DFT-LDA run on ZnCdO2 (#123), (100)-plane biaxial strain: +3.6% finished: lowest ω_opt(Γ) (< 0 if imaginary) = -150.2 1/cm
DFT (PBEsol) run on Pb2BiTaO6 (#38), (100)-plane biaxial strain: -1.5% finished: distance from tantalum to the furthest atom in its first coordination sphere = 1.921 Å, lattice strain perpendicular to the (100) planes = 0.987 %
PBE0 run on SnGeTe2 (#8), (001)-plane biaxial strain: +0.75% finished: calculated minimum direct energy gap = 1.121 eV
DFT (PBEsol) run on CdZnSSe (#156) finished: single-crystal elastic constant C13 = 41.99 GPa, single-crystal elastic constant C33 = 117.7 GPa, single-crystal elastic constant C44 = 18.08 GPa, Hill-averaged Poisson ratio = 0.344, longitudinal sound speed in the polycrystalline material = 4.159 km/s, transverse wave speed cT in a polycrystalline solid = 2.029 km/s